Simulation summary

| Formula | Space group | Case | Method | Workfunction [eV] |
|---|---|---|---|---|
| YSc$_{2}$Ni$_{3}$ | - | slab model of the (110) surface, about 9 Å thick | hybrid DFT (HSE06) | 3.3 |
| Ba2Ag2Sn | C2/c | (010) surface, 9.4 Å film | BLYP+D3 | 1.4 |